DFT results

We ran r2SCAN on LaPtZn₂Ga [Imm2] (remark: metallic, and in good metals electrons carry most of the heat) and found that its B/G ratio is 4.19, its longitudinal wave speed c_L is 3.70 km s⁻¹, its shear wave velocity is 1.57 km s⁻¹, its average elastic wave velocity v_m is 1.78 km s⁻¹, its Debye characteristic temperature is 196 K and its minimal lattice thermal conductivity (k_min) is 0.52 W/m-K.